| compound | space group | case | method | remark | result |
|---|---|---|---|---|---|
| (0001) rhombohedral Mo3Ta2 surface | R-3m | 13.9 Å film | DFT (PBEsol) | - | mean density of states in a window of roughly ±0.2 eV centred on EF 0.802 states/eV per atom |
| cubic InRhRuTi | F-43m | neutral indium-on-titanium antisite, 32-atom cell | r2SCAN meta-GGA | - | average outward displacement of the defect's nearest neighbors 0.033 Å; largest displacement magnitude among host-lattice atoms 0.033 Å |
| (0 1 0) monoclinic S3Sc6Se2 surface | C2/m | 16.4 Å film | r2SCAN meta-GGA | - | nearest-neighbor distance averaged over all atoms 2.572 Å; separation of the film's two opposite outermost atomic planes 15.09 Å; smallest interatomic separation 2.505 Å |
| orthorhombic GeSi | Imm2 | substitutional bismuth impurity at the germanium site (next to 4 Si), 1 in 16 | DFT-LDA | - | calculated energy gap between occupied and unoccupied states 0.000 eV |
| monoclinic Co2Cu6NiPt | Pm | - | AM05 | - | magnetic moment per atom 0.32 Bohr magnetons per atom |
| cubic InPdPtSc | F-43m | - | PBEsol+DMFT | - | calculated band-gap energy 0.00 eV |
| hexagonal Co3IrNb2 | P6_3/mmc | - | DFT (PBEsol) | - | calculated band-gap energy 0.00 eV |
| HfSn2S4Se2 | C2/m | sheet, 3 layers | r²SCAN+rVV10 | - | ionisation energy 6.35 eV |
| (11-20) rhombohedral CScSeY surface | R3m | 3.6 Å film | HISS | doubtful: it includes the strain energy of another functional's geometry | specific surface energy 1.10 J/m^2 |
| TiVO4 | Pmc21 | - | DFT (PBEsol) | - | magnetic moment per atom 0.16 Bohr magnetons per atom |
| triclinic AgCl6Li2Mn | P1 | - | HSE06 hybrid DFT | - | calculated widest DOS gap near the Fermi level EF 2.093 eV; calculated energy gap between occupied and unoccupied states 0.788 eV; maximum local spin moment 3.940 Bohr magnetons |
| tetragonal Au12InPd3 | P4/mmm | neutral palladium-site vacancy (site 1 of 2), 32-atom cell | r²SCAN+SOC | - | mean density of states in a window of roughly ±0.4 eV centred on EF 0.308 states/eV per atom |
| orthorhombic AgAu12In3 | Amm2 | neutral indium-on-gold antisite (site 2 of 6), 32-atom cell, from the pure elements | r2SCAN meta-GGA | - | E_f -0.11 eV |
| (1 1 0) tetragonal AgHf3Mn2 surface | P4/mmm | 6.6 Å film | PBEsol+DMFT | - | maximum PM-phase persistent d-shell moment 1.420 Bohr magnetons; instantaneous d-shell moment (maximum over sites) 2.353 Bohr magnetons; quasiparticle mass renormalization 1.977 |
| Nb2Mn3Al | P63/mmc | - | DFT (PBEsol) | - | lattice parameter a 4.818 Å; cell parameter along the c axis 7.968 Å |
| D019 Ti3Sn | P63/mmc | - | PET-MAD-S 1.6 (machine-learned potential) | - | formation energy from the elements -0.33 eV atom⁻¹ |
| orthorhombic nickel aluminate | Imma | - | PBEsol+DMFT | - | maximum PM-phase persistent d-shell moment 1.861 Bohr magnetons; instantaneous d-shell moment (maximum over sites) 1.896 Bohr magnetons |
| 4H-BaCrO3 | P63/mmc | neutral Ba vacancy (site 1 of 2), 40-atom cell | r2SCAN meta-GGA | not the ground state | mean density of states in a window of roughly ±0.4 eV centred on EF 0.402 states/eV per atom; spin polarization near the Fermi level 100 %; net magnetic moment of the simulation cell (spin only) 14 Bohr magnetons; maximum local spin moment 1.999 Bohr magnetons |
| K2TiBr4I2 | C2/m | - | HSE06 hybrid DFT | - | smallest interatomic separation 2.497 Å |
| HgSbTeI | Cm | - | PET-OMat-S (machine-learned potential) | - | Voigt–Reuss–Hill shear modulus 8.02 GPa; Hill-averaged Young's modulus 20.19 GPa; Poisson's ratio from the Hill-averaged bulk and shear moduli 0.259; longitudinal wave speed cL in a polycrystal 1.994 km s⁻¹; polycrystalline transverse sound velocity 1.138 km s⁻¹; Debye temperature derived from elastic moduli 111.3 K |
| (0 0 1) orthorhombic YZn3 surface | Pnma | 9.9 Å film | r2SCAN meta-GGA | - | mean density of states in a window of roughly ±0.2 eV centred on EF 0.619 states/eV per atom |
| Ca6SeTe4S | C2/m | - | PET-OMat-S (machine-learned potential) | - | bulk modulus B0 41 GPa |
| orthorhombic AlNi2 | Pnma | - | mBEEF | - | mean density of states in a window of roughly ±0.4 eV centred on EF 0.587 states/eV per atom |
| Fe2NiPd3 | - | (100)-oriented slab, about 12 Å thick ({112} on the underlying tetragonal axes), with Mn for the outermost Fe | BLYP | - | magnetic moment per atom 1.40 Bohr magnetons per atom |